First-principles data

Formula  System  Theory  Remark  Result
all-amorphous HfO2-on-Al2O3 stack  O vacancy (charge +2; 1.0 Å into the amorphous Al2O3 from the interface; nearest its centre are Al at 1.6 Å, O at 1.6 Å and O at 2.1 Å) in a stack  PBEsol on HSE06 geometries  atoms' shifts narrowly missed their lab check; one small model of the interface; includes a wider rearrangement of the stack  defect-induced initial-state Al 2p core-level shift for one atom 1.6 Å from the defect center 0.68 eV; defect-induced initial-state O 1s core-level shift for one atom 1.6 Å from the defect center 0.43 eV; defect-induced initial-state O 1s core-level shift for one atom 2.1 Å from the defect center 1.11 eV; defect-induced initial-state Al 2p core-level shift for one atom 2.2 Å from the defect center 0.60 eV; defect-induced initial-state O 1s core-level shift for one atom 2.4 Å from the defect center 0.91 eV; defect-induced initial-state O 1s core-level shift for one atom 2.5 Å from the defect center 0.53 eV
GaN(0001) with an overlayer of Al2O3  O vacancy (charge +2; 4.8 Å into the amorphous Al2O3 from the interface at the Ga face (0001) of GaN; nearest its centre are Al at 2.0 Å, O at 2.5 Å and O at 2.6 Å) in a stack  PBEsol on HSE06 geometries  atoms' shifts narrowly missed their lab check; one small model of the interface; the glass has partly ordered; includes a wider rearrangement of the stack  defect-induced initial-state Al 2p binding-energy shift for one atom 3.4 Å from the defect center (higher-valued of 2 site types at that distance) 0.54 eV; defect-induced initial-state O 1s core-level shift for one atom 3.5 Å from the defect center 0.30 eV; defect-induced initial-state O 1s core-level shift for one atom 3.6 Å from the defect center -0.11 eV; defect-induced initial-state O 1s core-level shift for one atom 3.7 Å from the defect center 0.42 eV
Al2O3-covered, cation-terminated In0.5Ga0.5As(001)  O vacancy (charge 0; 3.3 Å into the amorphous Al2O3 from the interface; nearest its centre are Al at 1.6 Å, Al at 1.7 Å and Al at 1.7 Å) in a stack  PBEsol on HSE06 geometries  atoms' shifts narrowly missed their lab check; one small model of the interface; the alloy is an ordered stand-in  defect-induced initial-state Al 2p core-level shift for one atom 3.2 Å from the defect center 0.15 eV
Al0.25Ga0.75N with Si3N4 films on its polar faces  Si dangling bond (backed by three N) (charge 0; spin moment 1 μB; 1.0 Å into the amorphous Si3N4 from the interface at the N face (000-1) of Al0.25Ga0.75N; nearest its centre are Si at 0.0 Å, N at 1.8 Å and N at 1.8 Å) in a stack  PBEsol on HSE06 geometries  atoms' shifts narrowly missed their lab check; one small model of the interface  defect-induced initial-state Al 2p core-level shift for one atom 3.1 Å from the defect center -0.01 eV; defect-induced initial-state Ga 2p core-level shift for one atom 3.1 Å from the defect center 0.00 eV; defect-induced initial-state Si 2p core-level shift for one atom 3.2 Å from the defect center -0.02 eV; defect-induced initial-state Si 2p core-level shift for one atom 3.3 Å from the defect center -0.02 eV; defect-induced initial-state N 1s core-level shift for one atom 3.5 Å from the defect center 0.01 eV; defect-induced N 1s core-level binding energy shift (initial-state approximation, mean of 2 atoms at 3.6 Å from the defect centre) 0.01 eV
all-amorphous Al2O3-on-SiO2 stack  interstitial H (charge -1; 0.3 Å into the amorphous SiO2 from the interface; nearest its centre are H at 0.0 Å, Al at 1.6 Å and Al at 2.0 Å) in a stack  PBEsol on HSE06 geometries  atoms' shifts narrowly missed their lab check; one small model of the interface; includes a wider rearrangement of the stack; atoms move off their sites  defect-induced initial-state Al 2p core-level shift for one atom 1.6 Å from the defect center -0.98 eV; defect-induced initial-state Al 2p core-level shift for one atom 2.0 Å from the defect center -0.41 eV; defect-induced initial-state O 1s binding-energy shift for one atom 2.5 Å from the defect center (lower-valued of 2 site types at that distance) -1.34 eV; defect-induced initial-state O 1s binding-energy shift for one atom 2.5 Å from the defect center (higher-valued of 2 site types at that distance) -0.77 eV; defect-induced initial-state O 1s core-level shift for one atom 2.6 Å from the defect center -0.38 eV; defect-induced initial-state O 1s binding-energy shift for one atom 2.7 Å from the defect center (lower-valued of 2 site types at that distance) -0.99 eV
all-amorphous Al2O3-on-InGaZnO4 stack  O vacancy with added F (charge +1; 2.3 Å into the amorphous Al2O3 from the interface; nearest its centre are F at 0.0 Å, Al at 1.7 Å and In at 2.3 Å) in a stack  PBEsol on HSE06 geometries  atoms' shifts narrowly missed their lab check; one small model of the interface  defect-induced initial-state Al 2p core-level shift for one atom 2.8 Å from the defect center 0.44 eV; defect-induced initial-state O 1s core-level shift for one atom 2.9 Å from the defect center 0.38 eV; defect-induced O 1s core-level binding energy shift (initial-state approximation, mean of 2 atoms at 3.0 Å from the defect centre) 0.19 eV; defect-induced initial-state O 1s core-level shift for one atom 3.1 Å from the defect center 0.26 eV; defect-induced initial-state Al 2p core-level shift for one atom 3.3 Å from the defect center 0.18 eV; defect-induced initial-state Al 2p core-level shift for one atom 3.4 Å from the defect center 0.46 eV
Al0.25Ga0.75N(0001) with an overlayer of Al2O3  O vacancy (charge +2; 4.8 Å into the amorphous Al2O3 from the interface at the Ga face (0001) of Al0.25Ga0.75N; nearest its centre are Al at 2.1 Å, O at 2.5 Å and O at 2.7 Å) in a stack  PBEsol on HSE06 geometries  atoms' shifts narrowly missed their lab check; one small model of the interface; the glass has partly ordered; includes a wider rearrangement of the stack  defect-induced initial-state Al 2p core-level shift for one atom 3.3 Å from the defect center 0.40 eV; defect-induced initial-state Al 2p core-level shift for one atom 3.4 Å from the defect center 0.54 eV; defect-induced initial-state O 1s core-level shift for one atom 3.5 Å from the defect center 0.48 eV; defect-induced initial-state O 1s core-level shift for one atom 3.6 Å from the defect center 0.46 eV; defect-induced initial-state O 1s core-level shift for one atom 3.7 Å from the defect center -0.56 eV; defect-induced initial-state Al 2p core-level shift for one atom 3.7 Å from the defect center 0.88 eV
all-amorphous ZrO2-on-Al2O3 stack  interstitial H (charge -1; 0.1 Å into the amorphous Al2O3 from the interface; nearest its centre are H at 0.0 Å, Zr at 2.0 Å and Zr at 2.0 Å) in a stack  PBEsol on HSE06 geometries  atoms' shifts narrowly missed their lab check; one small model of the interface  defect-induced Al 2p core-level binding energy shift (initial-state approximation, mean of 2 atoms at 3.2 Å from the defect centre) -0.10 eV; defect-induced initial-state O 1s core-level shift for one atom 3.3 Å from the defect center -0.16 eV; defect-induced initial-state Zr 3d core-level shift for one atom 3.3 Å from the defect center -0.23 eV
all-amorphous Al2O3-on-InGaZn4O7 stack  O vacancy with added 2 H (charge +2; 1.2 Å into the amorphous Al2O3 from the interface; nearest its centre are H at 1.5 Å, Al at 1.9 Å and O at 2.0 Å) in a stack  PBEsol on HSE06 geometries  atoms' shifts narrowly missed their lab check; one small model of the interface; includes a wider rearrangement of the stack  defect-induced initial-state Al 2p core-level shift for one atom 1.9 Å from the defect center 0.83 eV; defect-induced initial-state O 1s binding-energy shift for one atom 2.0 Å from the defect center (lower-valued of 2 site types at that distance) 0.28 eV; defect-induced initial-state O 1s binding-energy shift for one atom 2.0 Å from the defect center (higher-valued of 2 site types at that distance) 1.67 eV; defect-induced initial-state Al 2p core-level shift for one atom 2.0 Å from the defect center 0.24 eV; defect-induced initial-state O 1s binding-energy shift for one atom 2.1 Å from the defect center (lower-valued of 2 site types at that distance) 0.96 eV; defect-induced initial-state O 1s binding-energy shift for one atom 2.1 Å from the defect center (higher-valued of 2 site types at that distance) 1.40 eV
amorphous Al2O3 sandwiched between TiN(001) electrodes with 5.2 additional O atoms/nm²  H on O's site (1.8 Å into the amorphous Al2O3 from the electrode's outer plane; nearest its centre are H at 0.0 Å, Al at 1.7 Å and Ti at 2.0 Å) in a stack  PBEsol on r2SCAN geometries  atoms' shifts narrowly missed their lab check; one small model of the interface; the stack has a lower, rebuilt form  defect-induced initial-state Al 2p core-level shift for one atom 1.7 Å from the defect center 0.20 eV; defect-induced initial-state Ti 2p core-level shift for one atom 2.0 Å from the defect center -0.32 eV; defect-induced initial-state Al 2p core-level shift for one atom 2.5 Å from the defect center -0.04 eV; defect-induced O 1s core-level binding energy shift (initial-state approximation, mean of 2 atoms at 2.7 Å from the defect centre) 0.12 eV; defect-induced initial-state N 1s binding-energy shift for one atom 2.8 Å from the defect center (lower-valued of 2 site types at that distance) 0.04 eV; defect-induced initial-state N 1s binding-energy shift for one atom 2.8 Å from the defect center (higher-valued of 2 site types at that distance) 0.10 eV
all-amorphous Al2O3-on-In3GaZn2O8 stack  O vacancy (charge +2; 4.2 Å into the amorphous Al2O3 from the interface; nearest its centre are O at 1.9 Å, Al at 2.1 Å and Al at 2.3 Å) in a stack  PBEsol on HSE06 geometries  atoms' shifts narrowly missed their lab check; one small model of the interface; includes a wider rearrangement of the stack  defect-induced initial-state Al 2p core-level shift for one atom 3.1 Å from the defect center 0.29 eV; defect-induced initial-state Al 2p binding-energy shift for one atom 3.2 Å from the defect center (lower-valued of 2 site types at that distance) -0.11 eV; defect-induced initial-state Al 2p binding-energy shift for one atom 3.2 Å from the defect center (higher-valued of 2 site types at that distance) 0.12 eV; defect-induced initial-state O 1s binding-energy shift for one atom 3.4 Å from the defect center (lower-valued of 2 site types at that distance) -0.43 eV; defect-induced initial-state O 1s binding-energy shift for one atom 3.4 Å from the defect center (higher-valued of 2 site types at that distance) 0.30 eV